Calculated properties

Compound & Space group & Case & Functional & Remark & Result \\
\hline
zircon-type HfSiO$_4$ & - & Ti interstitial & HSE06 hybrid DFT & a lower state may be missing; less sure for a partly filled d or f shell; the host's gap may be too narrow; this method missed its lab check & (+/-) CTL above the VBM 5.49 eV; (+/-) CTL below the CBM 1.75 eV; (-/2-) CTL above the VBM 5.84 eV; (-/2-) CTL below the CBM 1.41 eV \\
the reaction NH3* → NH2* + H* on Rh(100) & - & - & harmonic transition-state theory on RPBE//rev-vdW-DF2 & - & base-10 logarithm of the forward reaction rate constant in s⁻¹ at 200 °C 1.2; base-10 logarithm of the forward reaction rate constant in s⁻¹ at 300 °C 3.0; base-10 logarithm of the forward reaction rate constant in s⁻¹ at 400 °C 4.3; log10 of the backward rate constant in site⁻¹ s⁻¹ at 300 °C and unit coverages 3.1; log10 of the reaction probability per gas-surface collision at 300 °C -7.0 \\
H-passivated Si(111) (initially one H per top-layer Si) with HCl added at a coverage of 5.2 nm⁻² & - & recoil ejection of SiCl3 from the surface, kick along the outward normal to the group SiCl3 as a whole, which has 1 Si-Si bond to the surface and whose Si lies 1.72 Å below the highest atom, 1.15 nm² cell at 0 K, one trajectory after a recoil of 6.102 eV, the departing fragment being the kicked atoms with any ligands that hung on them, less any that have broken away & r2SCAN molecular dynamics & - & sum of the atomic-sphere magnetic moments of the departing fragment at 185.59 fs 0.00 μ_B \\
4H-SiC & P6$_3$mc, No. 186 & P–Be complex ($\mathrm{P_{C}}$–$\mathrm{Be_{Si}}$), 4H polytype, charge 0, spin 1/2, on the hexagonal site of Si and the quasi-cubic site of C, about C1 symmetry, nucleus: C with 4 Si at 1.88 to 1.90 Å, 5.97 Å from the atom with the most spin & HSE06 hybrid DFT & - & A$_{iso}$(¹³C) 10.8 MHz; anisotropic ¹³C HFC A$_{aniso}$ (A∥ = A$_{iso}$ + 2A_aniso) 4.57 MHz; N↑ − N↓ in the atom's Voronoi cell 0.042 electrons; PAW-sphere s spin population of the atom 0.002 electrons; integrated p spin density inside the atomic PAW sphere 0.025 electrons \\
sinoite (Si$_2$N$_2$O) & - & Co atom occupying a Si lattice site, net charge -1, spin quantum number 2, approx. C1 local symmetry & DD-PBE0 on HSE06 geometries & - & summed spin population Σρ(Co) 3.14 electrons; summed spin population Σρ(N) 0.59 electrons; summed spin population Σρ(O) 0.19 electrons; summed spin population Σρ(Si) 0.08 electrons \\
SiHCl$_3$* → SiHCl$_2$* + Cl* on Ni/Si-terminated NiSi(111) with 0.6 iPr-dad per nm² & - & 1.54 nm² cell, iPr-dad: 1,4-diisopropyl-1,4-diazabutadiene & RPBE//rev-vdW-DF2 & the path may rise further; any barrier to entering the layer is left out; only an estimate, as no saddle converged & E$_{TS}$ relative to the gas-phase reactant 0.73 eV \\
cubic BN & F$\bar{4}$3m, No. 216 & H interstitial, N↑ − N↓ equivalent to 1 μB at q = 0 and 0 μB at q = -1, higher-lying local minimum at q = -1 & DD-r2SCAN + one-dimensional multiphonon theory with HSE06 coupling & such values missed their lab check badly, and real capture can be far faster & electron capture cross-section σ$_n$ at 300 K via direct multiphonon emission, defect charge q = 0 before capture 1e-13 cm² \\
luzonite Ga$_{0.75}$Al$_{0.25}$As & - & Nb atom occupying a Ga lattice site, ordered phase of the alloy & DD-RSH-CAM & - & PL FWHM (300 K, electron capture, initial charge +1) 0.21 eV \\
gallium zinc oxide (amorphous, 1 Ga per 5 Zn) & - & O atom (bonded to 1 Ga and 2 Zn; 2.79 Å from the defect) at an O vacancy (charge 0; the missing O was bonded to 2 Ga and 1 Zn; nearest metals Ga at 1.6 Å, Ga at 1.8 Å, Zn at 2.5 Å, Zn at 3.0 Å and Zn at 3.4 Å) & r2SCAN meta-GGA & such values missed their lab check; a learned potential made the glass & electric quadrupole coupling constant C_Q of the O-17 nucleus 4.94 MHz; asymmetry parameter of the nuclear quadrupole interaction 0.64 \\
Al(CH3)3 adsorbed on Mo(110) precovered with 14.3 Al per nm² & - & 1.12 nm² cell & RPBE//rev-vdW-DF2 & the same calculation in rev-vdW-DF2 missed its lab check on clean surfaces; an adsorbed state may be short-lived & adsorption energy, with more negative values meaning stronger binding 0.15 eV; coverage-induced change in adsorption energy from the clean surface (positive if weaker) 0.71 eV \\
reaction Al(CH3CH(CH2)CH3)I* → Al(CH3CH(CH2)CH3)* + I* on Al/Cu-terminated η2-CuAl(001) (axes b < c < a) & - & - & RPBE//rev-vdW-DF2 & this method puts whole depositions too far uphill & reaction energy at infinite separation of the adsorbed species -0.16 eV \\
rutile SnO$_2$ & P4$_2$/mnm, No. 136 & Sb–N complex ($\mathrm{Sb_{Sn}}$–$\mathrm{N_{O}}$), charge +1, spin 1/2, about Cs symmetry, nucleus: O with 1 Sb at 2.01 Å and 2 Sn at 2.09 to 2.13 Å, 2.62 Å from the atom with the most spin & r2SCAN on HSE06 geometries & - & ¹⁷O nuclear quadrupole coupling e²Qq/h 6.51 MHz; N↑ − N↓ in the atom's Voronoi cell 0.001 electrons \\
originally bare ZrN(100) in which 9.5 N per nm² were replaced by 3 F apiece & - & cell area 0.84 nm² & rev-vdW-DF2//r2SCAN+rVV10 & a rebuilt layer, which a real surface needn't reach; its electronic state is in doubt & vacuum level relative to the Fermi level 5.39 eV; ΔΦ relative to the unmodified surface 2.67 eV \\
MoSi2 & I4/mmm & B trapped at a vacancy of Mo, B next to 4 Si and 3 Mo, including the vacancy's formation, B taken from B2H6 with release of H2, removed Mo referred to the pure element & RPBE on rescaled r2SCAN geometries & not checked against measurements; vacancy energies converge slowly with the cell's size in this crystal & heat of solution without zero-point correction 5.15 eV; dissolution energy with r2SCAN zero-point correction 4.84 eV \\
indium gallium oxide (amorphous, 2 In per 1 Ga) & - & O atom (bonded to 3 In and 1 Ga at 1.82 to 2.40 Å), quenched, defect-free, sample ID 3 & r2SCAN with semicore states & such values missed their lab check; a learned potential made the glass & electric quadrupole coupling constant C_Q of the O-17 nucleus -1.45 MHz \\
NH$_2$/NH-terminated β-Si$_3$N$_4$(0001) (6.0 and 6.0 nm⁻², respectively) & - & reaction N-Ta(NtBu)(NEt2)2* + NH3 + NH3 → N-Ta(NtBu)(NH2)(NEt2)* + HNEt2 + NH3 (co-reactant's ligand exchange; following N-H* + Ta(NtBu)(NEt2)3 → N-Ta(NtBu)(NEt2)2* + HNEt2; the grafted Ta is bonded to one NH of the surface), simulation cell of area 1.50 nm² & RPBE//r2SCAN+rVV10 & r2SCAN+rVV10 missed its lab check on barriers & activation energy E$_a$ measured from the adsorbed state 1.69 eV; TS energy relative to isolated reactants 1.53 eV; E(TS) − E(adsorbed products) 0.78 eV \\
bare TiN(100) & - & band of the Ti-Cl stretch of Cl bonded to Ti (one mode per cell) at the reacting site after the step HfCl4 → HfCl3* + Cl*, 1.2 nm² cell & r2SCAN+rVV10 & the product may have lower forms & mean internuclear distance r of the bonds taking part in the stretch 2.354 angstrom; longitudinal Cartesian force constant between the bonded atoms 5.2 eV/Å² \\
3C-GaP & - & H–vacancy complex ($\mathrm{H_{i}}$–$\mathrm{V_{P}}$), charge +1, spin 1/2, about Cs symmetry, nucleus: H with 1 Ga at 1.60 Å, part of the defect, 2.79 Å from the atom with the most spin & HSE06 hybrid DFT & this charge is never the stable one & ¹H A-tensor principal component of least magnitude 30.6 MHz; intermediate-magnitude principal value of the ¹H hyperfine tensor 31.8 MHz; ¹H principal hyperfine coupling constant (largest in magnitude) 48.9 MHz \\
amorphous phase of In-Ga-Zn-O with 3:2:1 cation stoichiometry & - & O atom (bonded to 1 In, 1 Ga and 1 Zn; 3.02 Å from the defect) at an O vacancy (charge 0; the missing O was bonded to 3 In and 1 Zn; nearest metals In at 1.9 Å, Zn at 1.9 Å, In at 2.1 Å, In at 3.2 Å and Zn at 3.5 Å) & r2SCAN meta-GGA & such values missed their lab check; a learned potential made the glass; it may ionize in a larger cell & electric quadrupole coupling constant C_Q of the O-17 nucleus 4.01 MHz; asymmetry parameter of the nuclear quadrupole interaction 0.87 \\
alpha-quartz SiO$_2$ & P3$_2$21, No. 154 & C–C complex ($\mathrm{C_{Si}}$–$\mathrm{C_{Si}}$), most stable geometry for each charge state & HSE06 hybrid DFT & depends on the cell's size; the pair may not be bound; not checked against measurements & (+/0) CTL above the VBM 2.84 eV; dε(+1/0)/dP, referenced to the VBM -247 meV/GPa; pressure coefficient of the (+1/0) transition level relative to the conduction band, as depth below the CBM 352 meV/GPa \\
bilayer In$_2$S$_3$ in the α-In$_2$Se$_3$ structure with oppositely polarized layers (tetrahedral sides inward, AcBbA BcCaB stacking) & - & under -4% biaxial strain, stacking listed bottom to top, anions in uppercase & DFT-LDA & not checked against measurements; a layer's own planes slip at some shifts, so it may keep its form only by symmetry & valence band maximum with respect to the top-surface vacuum level -6.859 eV; E$_{CBM}$ w.r.t. the vacuum above the top surface -5.998 eV \\
La on W's site in amorphous W50Si20N30 & - & mean over sites & PBEsol on r2SCAN geometries & not checked against measurements; a learned potential made the glass; the glass settled further at some sites & substitution energy relative to bulk La and bulk W 0.59 eV \\
gaseous CrO2Cl2 & - & name: dichlorodioxochromium & G0W0@ωB97X-D3(BJ)//ωB97X-D3(BJ) & not checked against measurements & binding energy of occupied level 13, counted from the highest, with levels of like energy grouped 30.0 eV \\
orthorhombic Ni$_2$Si & Pnma, No. 62 & vacancy-mediated Hf diffusion, substitutional on the Ni site, paired with a Ni vacancy, b < a < c setting & RPBE on r2SCAN geometries & the same calculation in r2SCAN missed its lab check & activation energy for diffusion with a frozen-in vacancy concentration 1.38 eV \\